Crystal	System	Method	Remark	Smallest-magnitude principal value of the ¹⁹⁷Au hyperfine tensor [MHz]	Middle-magnitude ¹⁹⁷Au hyperfine A-tensor eigenvalue [MHz]	¹⁹⁷Au principal hyperfine coupling constant of largest magnitude [MHz]	¹⁹⁷Au isotropic hyperfine constant, core-polarization contribution [MHz]
α-GaN	gold substitutional on gallium, charge +1, spin 3/2, about C3v symmetry, nucleus: Au with 4 N at 2.12 Å, part of the defect and with the most spin	HSE06 hybrid DFT	transition-metal guests' couplings missed their lab check; the orbital term is left out, and may be large	-141	-142	-142	-37.4